First-principles data

Mn2Cu2N (P4/mmm) | optB86b-vdW (remark: doubtful: it includes the strain energy of another functional's geometry) | energy of mixing from Cu4N and Mn4N in the Pm-3m structure 72.29 meV/atom